Simulation summary

At the r²SCAN+rVV10 level, trigonal C9H16O (P31, No. 144) shows a mean atomic volume of 7 Å³/atom.
According to r2SCAN, tetragonal Hf2Pt9Ag (P4/mmm, No. 123) has a spectral reflectance R(λ) at 450 nm of 61 %, a spectral reflectance R(λ) at 550 nm of 62 %, a spectral reflectance R(λ) at 633 nm of 60 % and a spectral reflectance R(λ) at 650 nm of 59 %.
According to r2SCAN, monoclinic Nb2RuTe4 (C2/m, No. 12) has a Ru 4d orbital occupancy per atom of 7.5, a normalized first moment of the occupied Ru 4d projected density of states about EF of -2.19 eV, a Nb 4d orbital occupancy per atom of 4.4, a normalized first moment of the occupied Nb 4d projected density of states about EF of -2.31 eV, a Te 5s orbital occupancy per atom of 1.7 and a normalized first moment of the occupied Te 5s projected density of states about EF of -11.98 eV.
According to r²SCAN+rVV10, C8H11N7O5 (P-1) has a C 2p orbital occupancy per atom of 2.6, an occupied C 2p band center relative to the valence band maximum of -4.74 eV, a H 1s orbital occupancy per atom of 0.6, an occupied H 1s band center relative to the valence band maximum of -5.37 eV, an O 2p orbital occupancy per atom of 4.4 and an occupied O 2p band center relative to the valence band maximum of -3.22 eV.
At the r2SCAN level, V3N2 (R-3c) shows an incompressibility of 300 GPa.
At the r2SCAN level, tetragonal ScMg3Pd4 (P4/mmm, No. 123) shows an ε2 at 0.5 eV excluding the intraband (Drude) term of 121, an ε2 at 0.75 eV excluding the intraband (Drude) term of 51, an ε2 at 1 eV excluding the intraband (Drude) term of 23, an ε2 at 1.25 eV excluding the intraband (Drude) term of 16, an ε2 at 1.5 eV excluding the intraband (Drude) term of 12 and an ε2 at 2 eV excluding the intraband (Drude) term of 10.
At the r2SCAN level, tetragonal HfPdCu (P4/nmm, No. 129) shows an ε2 at 3 eV excluding the intraband (Drude) term of 14 and an ε2 at 5 eV excluding the intraband (Drude) term of 12.
At the r2SCAN level, monoclinic Zr2Cr4Co3C3 (C2/c, No. 15) shows a mean Bader charge on zirconium atoms of 1.74 e, a mean Bader charge on chromium atoms of 0.88 e, a mean Bader charge on cobalt atoms of -0.69 e and a mean Bader charge on carbon atoms of -1.64 e.
At the r2SCAN level, rhombohedral Ag8BiSe6 (R-3, No. 148) shows an ε2 at 3 eV excluding the intraband (Drude) term of 13 and an ε2 at 5 eV excluding the intraband (Drude) term of 7.4.
According to HSE06, triclinic C22H28I2N4O2PtS2 (P-1, No. 2) has a calculated smallest direct gap of 3.25 eV, a calculated SOC-corrected band gap of 2.98 eV and a calculated minimum direct band gap with spin-orbit coupling of 2.98 eV.
At the r2SCAN level, FeCoGa2 (P4/mmm) shows a Fe-site Vzz of 1.02 ×10²¹ V/m², an asymmetry parameter of the electric field gradient at Fe of 0.00, a Co-site Vzz of -1.96 ×10²¹ V/m², an asymmetry parameter of the electric field gradient at Co of 0.00, a magnitude of the Co quadrupole coupling constant of 20.0 MHz and a max. NQR freq. (Co) of 4.28 MHz.
At the r2SCAN level, orthorhombic KAu3Sn3 (Pmmn, No. 59) shows a resistivity × MFP, worst axis of 27.7 ×10⁻¹⁶ Ω m².
According to r2SCAN, GeVS2 (P63/mmc) has a Ge 4s PDOS at EF (states/eV/Ge atom) of 0.083, a Ge 4p PDOS at EF (states/eV/Ge atom) of 0.24, a V 3d PDOS at EF (states/eV/V atom) of 0.70 and a S 3p PDOS at EF (states/eV/S atom) of 0.075.
According to r2SCAN, tetragonal PuPd2GeSi (I4mm, No. 107) has a net magnetic moment μ of 0.0 μ_B/atom.
According to r²SCAN+rVV10, M-SbOF has a modulus of rigidity of 18.9 GPa, an elastic modulus (E) of 46.8 GPa, a Poisson's ratio of 0.24, a mass per unit volume of 5.38 g/cm3, a bulk modulus under hydrostatic loading of 27.3 GPa and an A^U of 0.93.
At the r2SCAN level, tetragonal Nb5VW4 (P4/mmm, No. 123) (remark: metallic, and in good metals electrons carry most of the heat) shows a B/G of 3.27, a longitudinal speed of sound of 4.85 km s⁻¹, a sound velocity vT (shear mode) of 2.26 km s⁻¹, a Debye-averaged speed of sound of 2.54 km s⁻¹, a θD of 296 K and a lower limit of lattice thermal conductivity of 0.80 W/mK.
According to r2SCAN, PbV4Se8 (C2/m) has a net magnetic moment μ of 0.5 μ_B/atom.
At the r²SCAN+rVV10 level, triclinic TaP4S5Cl5 (P-1, No. 2) shows a closest P–S contact distance of 1.99 Å and a closest Ta–Cl contact distance of 2.28 Å.
At the r2SCAN level, hexagonal Zr3CoGa5 (P-62m, No. 189) (remark: metallic, and in good metals electrons carry most of the heat) shows a B/G of 1.53, a longitudinal speed of sound of 5.72 km s⁻¹, a sound velocity vT (shear mode) of 3.38 km s⁻¹, a Debye-averaged speed of sound of 3.74 km s⁻¹, a θD of 437 K and a lower limit of lattice thermal conductivity of 1.1 W/mK.
According to r²SCAN shifted to the HSE06 gap+SOC, orthorhombic C10H10BiN11 (Cmc21, No. 36) has a refractive index n (λ → ∞) of 1.93, a high-frequency dielectric constant of 3.71, a 589 nm refractive index of 2.01, a static electronic birefringence of 0.263, a birefringence at 589 nm of 0.303 and an Abbe value of 16.
According to r²SCAN+U, orthorhombic CoFeF5 (Immm, No. 71) has a Co 3d orbital occupancy per atom of 7.1, an occupied Co 3d band center relative to the valence band maximum of -2.32 eV, a Fe 3d orbital occupancy per atom of 5.5, an occupied Fe 3d band center relative to the valence band maximum of -6.15 eV, a F 2p orbital occupancy per atom of 5.7 and an occupied F 2p band center relative to the valence band maximum of -3.61 eV.
According to r²SCAN+SOC, tetragonal Mg3GeTe4 (I-42m, No. 121) has a r2SCAN gap with SOC of 1.24 eV.
At the r²SCAN+rVV10 level, monoclinic CH2ClF (P21, No. 4) shows a hole effective mass along [100] of 1.4 m_0 and an effective mass of holes in the b direction of 15 m_0.
At the r2SCAN level, rhombohedral Sc4Ir3Pt (R-3m, No. 166) shows a spectral reflectance R(λ) at 450 nm of 27 %, a spectral reflectance R(λ) at 550 nm of 50 %, a spectral reflectance R(λ) at 633 nm of 61 % and a spectral reflectance R(λ) at 650 nm of 63 %.